Within rMS-RPBEl, the (110) surface of Sr2Nb2O7 [C2/m] (11.2 Å film) is found to have an IP of 5.9 eV.
Within LDA, the neutral Se vacancy (VSe) (site 7 of 8) in a sheet of Mo₅Se₈Te₂ (periodic cell with 30 atoms) (remark: doubtful) is found to have an IP of 5.3 eV.